Calculated properties

According to DFT (PBEsol), Pb7S5SeTe in Cm has a calculated widest gap near the Fermi level of 0.257 eV and a calculated gap between filled and empty levels of 0.257 eV.

According to DFT (PBEsol), a (11-20) film of MgLa2HfO6 (about 11 Å thick) has a lattice constant a of 5.628 Å, a lattice constant b of 8.019 Å, a mean distance to the nearest neighbour of 2.088 Å and a height between the outermost atoms of 10.47 Å.

At the DFT (PBEsol) level, Mo4Nb in I4/m, tetragonal shows a lowest optical phonon at the zone centre (negative if imaginary) of 170.6 cm⁻¹.

At the MACE-MPA-0 (machine-learned potential) level, Co2InY2 in C2/c, monoclinic shows a shear modulus (Hill average) of 34.51 GPa, a Young's modulus (Hill average) of 89.64 GPa, a highest zone-centre vibration of the computed cell of 248.2 cm⁻¹, a Poisson's ratio (Hill average) of 0.299, a longitudinal speed of sound in a polycrystal of 4.216 km/s and a transverse speed of sound in a polycrystal of 2.259 km/s.

According to r2SCAN meta-GGA, Pd_V^{×} (next to 8 Pd and 4 V) in Pd5V3 in Cmmm, orthorhombic (V-rich environment, 32 atoms per supercell) (remark: doubtful: the cells may be in different spin or electronic states, so their differences needn't come from the stated change) has a defect formation energy of -0.79 eV.

According to PET-OMat-S (machine-learned potential), V_Ni^{×} (site 3 of 3) in Al6Ni5Pt in P4/mmm, tetragonal (48-atom supercell, referenced to the pure elements) has a defect formation energy of 1.21 eV.

At the r2SCAN meta-GGA level, AlCo5MoNb in Amm2, orthorhombic shows a lattice constant a of 4.138 Å, a lattice constant b of 5.274 Å, a lattice constant c of 8.755 Å, a density of 8.873 g/cm³, a mean distance to the nearest neighbour of 2.455 Å and a mean distance from Nb to its 12 nearest neighbours of 2.586 Å.

At the HSE06 hybrid DFT level, Ge_As in AsNi5Si in P4/mmm, tetragonal (1 of 4 replaced) shows a density of states within about 0.4 eV of the Fermi level of 0.315 states/eV per atom.

At the r2SCAN meta-GGA level, Ir_Zn^{×} in B2Ir5Mg2Zn in P4/mbm, tetragonal (40-atom supercell, referenced to the pure elements) (remark: doubtful) shows a defect formation energy of 1.61 eV.

According to r2SCAN meta-GGA, the Au2BaCa(110) surface in Fm-3m, cubic (t_film = 5.3 Å) (remark: doubtful) has a work function of 2.14 eV.

According to MACE-MPA-0 (machine-learned potential), GeSiSn2 in P-3m1, trigonal has an energy of formation of 0.13 eV/atom.

At the r2SCAN meta-GGA level, the CuPS(010) surface in Pnma, orthorhombic (t_film = 7.1 Å) shows an ionization energy of 5.34 eV.

According to optB88-vdW, S_P (site 3 of 7) in Al2GaIn4P7 in Imm2, orthorhombic (1 of 14 replaced) (remark: doubtful: it includes the strain energy of another functional's geometry) has a substitution energy of 0.12 eV.

At the PET-MAD-S 1.6 (machine-learned potential) level, HfPtPd2 in P4/mmm shows a bulk modulus of 173 GPa.

At the HSE06 hybrid DFT level, GeK2MgSe4 in I-42m, tetragonal shows an energy of formation of -1.08 eV/atom.

At the HSE06 hybrid DFT level, CoGeW in Pnma, orthorhombic shows a density of states within about 0.4 eV of the Fermi level of 0.426 states/eV per atom.